First-principles data

According to dielectric-dependent PBE0, the a-Hf₀.₅Mg₀.₅O₁.₂₉N₀.₁₄/3C-SiC interface (remark: a learned potential made the glass; this method failed its lab check) has a theoretical insulator gap of 5.290 eV. According to dielectric-dependent PBE0, the a-Ca₀.₉Ti₀.₁O₁.₁/4H-SiC interface (remark: a learned potential made the glass) has a theoretical insulator gap of 5.140 eV. At the dielectric-dependent PBE0 level, amorphous La0.7Nb0.3O1.8 on monolayer MoS2 (remark: a learned potential made the glass; this method failed its lab check) shows a theoretical insulator gap of 5.379 eV. At the dielectric-dependent PBE0 level, amorphous Y0.7Nb0.3O1.8 on 4H-SiC (remark: a learned potential made the glass) shows a theoretical insulator gap of 5.414 eV. According to dielectric-dependent PBE0, the a-Zr₀.₉Al₀.₁O₁.₆₇N₀.₁₉/GaN interface (remark: a learned potential made the glass) has a theoretical insulator gap of 4.819 eV. At the dielectric-dependent PBE0 level, the a-Ti₀.₉Zn₀.₁O₁.₃₈N₀.₃₅/GaN interface (remark: a learned potential made the glass) shows a theoretical insulator gap of 3.416 eV. At the dielectric-dependent PBE0 level, the a-Zr₀.₈Mg₀.₂O₁.₈/1L MoS₂ interface (remark: a learned potential made the glass; this method failed its lab check) shows a theoretical insulator gap of 5.876 eV. At the dielectric-dependent PBE0 level, the a-Al₀.₆Y₀.₄O₁.₅/4H-SiC interface (remark: a learned potential made the glass) shows a theoretical insulator gap of 6.635 eV. At the dielectric-dependent PBE0 level, the a-Hf₀.₈Al₀.₂O₁.₁₆N₀.₅/GaN interface (remark: a learned potential made the glass) shows a theoretical insulator gap of 4.323 eV. According to dielectric-dependent PBE0, amorphous MgO on Si (remark: a learned potential made the glass; this method failed its lab check) has a theoretical insulator gap of 5.660 eV. According to dielectric-dependent PBE0, the a-Mg₀.₈Ti₀.₂O₁.₀₃N₀.₁₁/InP interface (remark: a learned potential made the glass; this method failed its lab check) has a theoretical insulator gap of 5.308 eV. According to dielectric-dependent PBE0, the a-NbYO₄/GaN interface (remark: a learned potential made the glass) has a theoretical insulator gap of 5.452 eV. According to dielectric-dependent PBE0, amorphous P0.6Mg0.4O1.63N0.18 on 4H-SiC (remark: a learned potential made the glass) has a theoretical insulator gap of 8.726 eV. At the dielectric-dependent PBE0 level, amorphous Ti0.7Si0.3O1.22N0.52 on 4H-SiC (remark: a learned potential made the glass) shows a theoretical insulator gap of 3.911 eV. According to dielectric-dependent PBE0, the a-La₀.₅Ti₀.₅O₁.₀₇N₀.₄₆/GaN interface (remark: a learned potential made the glass) has a theoretical insulator gap of 3.815 eV. At the dielectric-dependent PBE0 level, amorphous Ta0.9Ga0.1O2.4 on GaN (remark: a learned potential made the glass) shows a theoretical insulator gap of 5.657 eV. At the dielectric-dependent PBE0 level, the a-Y₀.₈Si₀.₂O₁.₆/4H-SiC interface (remark: a learned potential made the glass) shows a theoretical insulator gap of 6.270 eV. According to dielectric-dependent PBE0, the a-Ba₀.₇Si₀.₃O₁.₃/GaN interface (remark: a learned potential made the glass) has a theoretical insulator gap of 5.481 eV. At the dielectric-dependent PBE0 level, amorphous Lu0.5Zr0.5O1.5N0.17 on Ge (remark: a learned potential made the glass; this method failed its lab check) shows a theoretical insulator gap of 4.822 eV. At the dielectric-dependent PBE0 level, the a-Mg₀.₈Ga₀.₂O₁.₁/1L WSe₂ interface (remark: a learned potential made the glass; this method failed its lab check) shows a theoretical insulator gap of 5.337 eV. According to dielectric-dependent PBE0, the a-BaO/4H-SiC interface (remark: a learned potential made the glass) has a theoretical insulator gap of 3.696 eV. According to dielectric-dependent PBE0, the a-Al₀.₅Hf₀.₅O₁.₅N₀.₁₇/GaN interface (remark: a learned potential made the glass) has a theoretical insulator gap of 5.746 eV. At the dielectric-dependent PBE0 level, the a-Y₀.₉Al₀.₁O₁.₅/GaN interface (remark: a learned potential made the glass) shows a theoretical insulator gap of 5.843 eV. At the dielectric-dependent PBE0 level, the a-Ho₂O₃/GaN interface (remark: a learned potential made the glass; 4f levels left out) shows a theoretical insulator gap of 5.244 eV. At the dielectric-dependent PBE0 level, the a-La₀.₇Al₀.₃O₁.₅/1L WS₂ interface (remark: a learned potential made the glass; this method failed its lab check) shows a theoretical insulator gap of 5.507 eV. At the dielectric-dependent PBE0 level, the a-La₂Si₂O₇/4H-SiC interface (remark: a learned potential made the glass) shows a theoretical insulator gap of 6.752 eV. At the dielectric-dependent PBE0 level, amorphous Si1O1.22N0.52 on InAlAs2 (remark: a learned potential made the glass; this method failed its lab check) shows a theoretical insulator gap of 6.575 eV. According to dielectric-dependent PBE0, the a-Er₀.₅Sc₀.₅O₀.₉₁N₀.₃₉/GaAs interface (remark: a learned potential made the glass; this method failed its lab check; 4f levels left out) has a theoretical insulator gap of 3.735 eV. According to dielectric-dependent PBE0, the a-Al₀.₇Sm₀.₃O₁.₅/GaN interface (remark: a learned potential made the glass; 4f levels left out) has a theoretical insulator gap of 6.583 eV. At the dielectric-dependent PBE0 level, the a-Ta₀.₈Y₀.₂O₂.₃/Si interface (remark: a learned potential made the glass; this method failed its lab check) shows a theoretical insulator gap of 5.570 eV. According to dielectric-dependent PBE0, the a-Al₀.₇La₀.₃O₁.₅/GaN interface (remark: a learned potential made the glass) has a theoretical insulator gap of 6.485 eV. According to dielectric-dependent PBE0, amorphous Ge0.9Ti0.1O2 on monolayer WS2 (remark: a learned potential made the glass; this method failed its lab check) has a theoretical insulator gap of 6.746 eV.